Calculated properties

non-crystalline In-Ga oxide of metal composition In:Ga = 2:1, In atom (bonded to 6 O; 3.61 Å from the defect) at interstitial H (charge +1; as a hydroxyl; nearest metals In at 2.4 Å, In at 2.6 Å, In at 2.7 Å, In at 2.7 Å and Ga at 2.9 Å) / r2SCAN (remark: not checked against measurements; a learned potential made the glass; without the cell's charged background, about 0.2 eV higher per unit of positive charge; with the core hole its sign may differ) / In 1s binding energy shift without final-state effects, relative to the In average in the defect-free film -0.18 eV / initial-state chemical shift of the In 1s XPS binding energy from the same atom's defect-free value 0.02 eV
a-InGaZnO4 at a low density of 5.53 g/cm³, In atom (bonded to 5 O; 3.57 Å from the defect) at interstitial H (charge +1; as a hydroxyl; nearest metals Zn at 2.4 Å, Zn at 2.5 Å, Zn at 2.7 Å, In at 3.1 Å and Ga at 3.4 Å) / r2SCAN (remark: not checked against measurements; a learned potential made the glass; includes a lasting rearrangement of the glass; without the cell's charged background, about 0.2 eV higher per unit of positive charge; with the core hole its sign may differ) / In 1s binding energy shift without final-state effects, relative to the In average in the defect-free film 0.22 eV / initial-state chemical shift of the In 1s XPS binding energy from the same atom's defect-free value 0.01 eV